Computed values

perovskite RbCuF3 in I4/mcm, tetragonal, (100) slab, film 11.8 angstroms in thickness / r²SCAN / WF: 6.0 eV